When an O atom (in C2H4O2; bonded to H and C; donating an H bond to O) of reacted acetic acid (turned into C3H7O2 (with CH3 from the slab, on Si)) on CH<sub>3</sub>-terminated amorphous SiO<sub>2</sub> (4.1 Si-CH<sub>3</sub> nm⁻²) (surface coverage 0.69 nm⁻²) is calculated with r²SCAN ΔSCF on r²SCAN+rVV10 geometries (remark: not checked against measurements; one small patch, and a learned potential made the glass; other products may be lower), the ΔBE(O 1s) vs. O bonded to H and C in AcOH(g) is -2.93 eV, the initial-state part of the O 1s shift (relative to O bonded to H and C in gaseous AcOH) is -1.65 eV and the final-state (screening) part of the O 1s shift (relative to O bonded to H and C in gaseous AcOH) is -1.28 eV.
When an O atom (of a hydroxyl; neighbours Zn at 1.97 Å (which has 4 O), In at 2.16 Å (3 O), In at 2.55 Å (6 O); H at 0.968 Å; 0.97 Å from the defect) at interstitial H (charge -1; as a hydroxyl; nearest metals Zn at 2.4 Å, In at 2.6 Å, In at 3.0 Å, Ga at 3.2 Å and Ga at 3.2 Å) in a-InGaZnO<sub>4</sub> at a low density of 5.24 g/cm³ is calculated with HSE06 ΔSCF on r²SCAN geometries (remark: a learned potential made the glass; metals trap two of the electrons, and in HSE06 such forms are almost never as stable as charge +1; includes a lasting rearrangement of the glass; without the cell's charged background, about 0.2 eV higher per unit of positive charge), the XPS chemical shift ΔE<sub>b</sub> of the O 1s level relative to its mean in the defect-free film is 1.47 eV.
We ran HSE06 ΔSCF on r²SCAN+rVV10 geometries on an O atom (bonded to C and Si, and to Al of the surface) of intact adsorbed SiMe3(OMe) on pristine α-Al<sub>2</sub>O<sub>3</sub>(0001) (surface coverage 0.73 nm⁻²) (remark: not checked against measurements; at best metastable, as a reacted form is lower) and found that its core-level O 1s binding-energy shift (relative to O bonded to C and Si in gaseous SiMe3(OMe)) is 1.29 eV.